Crystal  Case  Method  Remark  Energy of molecular adsorption, with negative values meaning bound [eV]
a-Si₃N₄ surface bearing 4.3 NH₂ groups and 4.3 NH groups per nm²  tetrakis(tert-butoxo)hafnium adsorbed on a full inhibitor layer of acetylacetone (enol) (bound by Hacac + NH2* → C5H7O2* + NH3; 3.4 per nm²), surface cell area 1.16 nm²  HSE06-D3(BJ)//r2SCAN+rVV10  not checked against measurements; crowded by its periodic images; one patch of a glass that a learned potential made; the slab has a lower form  -1.00
bare Ru(0001)  dicarbonyl(cyclopentadienyl)(ethyl)ruthenium adsorbed on a full inhibitor layer of acetic acid (bound by AcOH → C2H3O2* + ½ H2; 7.6 per nm²), 1.57 nm² cell  rev-vdW-DF2//r2SCAN+rVV10  not checked against measurements  -0.39
amorphous SiO2 with 4.1 OH per nm²  MoCl5 adsorbed on a full inhibitor layer of tris(dimethylamino)(methyl)silane (bound by SiMe(NMe2)3 + H* → SiC5H15N2* + C2H7N; 1.4 per nm²), 1.45 nm² cell  r2SCAN+rVV10  not checked against measurements; one patch of a glass that a learned potential made; the adsorbed precursor is ionized, so this holds only at about one per cell; the slab has a lower form  -0.86
clean copper (111) surface  tetrakis(ethylmethylamido)hafnium adsorbed on a full inhibitor layer of acetic acid (bound by AcOH → C2H3O2* + ½ H2; 6.7 per nm²), less one molecule per cell,, surface cell area 1.48 nm²  rev-vdW-DF2//r2SCAN+rVV10  not checked against measurements  -0.62
bare W(110)  MoF6 adsorbed on a full inhibitor layer of trimethoxy(propyl)silane (bound by Si(nPr)(OMe)3 → SiC5H13O2* + CH2O* + ½ H2; 2.0 per nm²), less one molecule per cell,, 1.48 nm² cell  rev-vdW-DF2//r2SCAN+rVV10  not checked against measurements; the reference layer relaxed to a lower form  -3.26
a-HfO₂ with a surface OH coverage of 6.7 per nm²  tricarbonyl(trimethylenemethane)ruthenium adsorbed on a full inhibitor layer of trimethoxy(propyl)silane (bound by Si(nPr)(OMe)3 + H* → SiC5H13O2* + CH4O; 2.5 per nm²), less one molecule per cell,, surface cell area 1.19 nm²  optB88-vdW//r2SCAN+rVV10  not checked against measurements; one patch of a glass that a learned potential made  -0.90
clean molybdenum (110) surface  tetrakis(dimethylamido)molybdenum adsorbed on a full inhibitor layer of aniline (bound by aniline → C6H6N* + ½ H2; 2.6 per nm²), less one molecule per cell,, surface cell area 1.54 nm²  r2SCAN+rVV10  not checked against measurements; its electronic state is in doubt  -1.01
a-Al₂O₃ with a surface OH coverage of 7.2 per nm²  PH3 adsorbed, surface cell area 1.11 nm²  rev-vdW-DF2//r2SCAN+rVV10  not checked against measurements; includes a surface proton's move; one patch of a glass that a learned potential made; the slab has a lower form  -0.44
TiN (100), bare  tricarbonyl(2,3-dimethylbutadiene)ruthenium adsorbed on a full inhibitor layer of butanethiol (bound by BuSH → C4H9S* + ½ H2; 5.6 per nm²), surface cell area 1.78 nm²  r2SCAN+rVV10  not checked against measurements; its electronic state is in doubt; the reference layer relaxed to a lower form  -0.45